Calculated properties

At the VASP (PBEsol, Makov-Payne) level, three-coordinated O vacancy next to Ti and Mg dopants in HfO$_{2}$ (Δμ(O) = −4 eV) shows a trap depth E$_{t}$ for the first electron of 0.922 eV, an effective correlation energy U of 0.538 eV and an E$_{bind}$ of 2.29 eV.
According to our DFT code (r2SCAN, Freysoldt), vacancy on a fourfold site next to Hf and Mg in Y$_{2}$O$_{3}$ at a relative chemical potential Δμ(O) of −2 eV has a trap depth E$_{t}$ for the first electron of 2.04 eV, an effective correlation energy U of 0.851 eV and an E$_{bind}$ of 0.930 eV.